{"compound": "WGeSi", "space_group": "P4/nmm", "system": "neutral H interstitial, 24-atom cell", "method": "PBEsol", "density of states within about 0.4 eV of the Fermi level [states/eV per atom]": 0.196}
{"compound": "tetragonal iron", "space_group": "#139", "system": "neutral interstitial iron, 32 atoms/cell", "method": "PBE", "remark": "doubtful", "density of states within about 0.4 eV of the Fermi level [states/eV per atom]": 1.269, "spin polarisation near the Fermi level [%]": -0.78, "net spin moment of the cell [μB]": 3.739, "largest spin moment on one atom [μB]": 1.983}
{"compound": "NbWS3Se", "space_group": "P3m1", "system": "As substituting for S (site 3 of 3), 16.7% As", "method": "PBE+D3(BJ)", "remark": "doubtful", "density of states within about 0.4 eV of the Fermi level [states/eV per atom]": 0.575}
{"compound": "rhombohedral Au5CuSn6", "space_group": "#148", "method": "PBEsol", "density of states within about 0.4 eV of the Fermi level [states/eV per atom]": 0.341}
{"compound": "monoclinic TiPd3Si3Ge", "space_group": "#6", "method": "r2SCAN", "density of states within about 0.4 eV of the Fermi level [states/eV per atom]": 0.448}
{"compound": "Sr2TiNbO6", "space_group": "P4/mmm", "method": "PBEsol", "density of states within about 0.4 eV of the Fermi level [states/eV per atom]": 0.214}
{"compound": "alpha-ThSi2-type lanthanum disilicide", "method": "PBE", "density of states within about 0.4 eV of the Fermi level [states/eV per atom]": 0.497}
{"compound": "tetragonal Ta5Ge3", "space_group": "#140", "system": "arsenic substitutional on germanium (10-fold site), 16.7% As doping", "method": "LAK", "density of states within about 0.4 eV of the Fermi level [states/eV per atom]": 0.393}